Calculations on VMo in Pm-3m with r²SCAN yield a cell volume per atom of 14 A^3/atom.